Simulation summary

Crystal, Symmetry, Method, Remark, Calculated band gap [eV]
HoAg2BiTe4, Pm, HSE06, 4f levels left out, 1.37